DFT results

| Crystal | Symmetry | Case | Theory | Work function φ [eV] |
|---|---|---|---|---|
| Cr2SnO6 | P42/mnm, No. 136 | (110) surface | r2SCAN | 6.34 |
| Hf10AuC8S3 | C2/m, No. 12 | (001) surface | r2SCAN | 5.32 |
| Mo3NiPt2 | Pmmn | (100) surface, no spin | r2SCAN | 5.03 |
| TaNi5PdTe2 | C2/m, No. 12 | (100) surface, non-spin-polarized | r2SCAN | 4.07 |